zinc(II) oxide, substitutional Ag impurity at the Zn site neighboring a vacant Zn site, charge 0, spin 1/2, about Cs symmetry, nucleus: Ag with 4 O at 1.89 to 2.29 Å, part of the defect, 4.58 Å from the atom with the most spin by HSE (remark: transition-metal guests' couplings missed their lab check) → principal ¹⁰⁷Ag hyperfine coupling constant of smallest magnitude -0.18 MHz, ¹⁰⁷Ag A-tensor principal component (second largest in magnitude) -0.22 MHz, principal ¹⁰⁷Ag hyperfine coupling constant of largest magnitude -0.36 MHz, core-polarization contribution to the ¹⁰⁷Ag Fermi-contact hyperfine term -0.01 MHz